Simulation summary

r2SCAN run on amorphous In-Sn oxide (In:Sn = 9:1) (remark: a learned potential made the glass) finished: mean In-O bond distance = 2.195 Å, mean Sn-O bond distance = 2.083 Å